Computed values

* m-Hf0.5Zr0.5O2 (-111) slab in vacuum (P21/c, 5 cation layers), alternately stacked Hf and Zr planes, 2 F replacing one O at a coverage of 4 substitution(s) per 44 Å² cell on each face: r²SCAN+rVV10 (remark: not checked against measurements) percent change in the distance between cation planes 1 and 2 with respect to the bulk (counting from the side with the higher vacuum level) 4.0 %, percent change in the distance between cation planes 2 and 3 with respect to the bulk (counting from the side with the higher vacuum level) 0.1 %, percent change in the distance between cation planes 3 and 4 with respect to the bulk (counting from the side with the higher vacuum level) 0.1 %, percent change in the distance between cation planes 4 and 5 with respect to the bulk (counting from the side with the higher vacuum level) 5.5 %
* a vacancy of W in free-standing monolayer WSe2 (2H) under 2% biaxial compression: HSE06 (remark: the spin is unsure; such sites, shapes and spins missed their lab check) spin magnetic moment per supercell, charge state +1 3 μ_B, spin magnetic moment per supercell, charge state 0 2 μ_B, spin magnetic moment per supercell, charge state -1 5 μ_B, spin magnetic moment per supercell, charge state -2 2 μ_B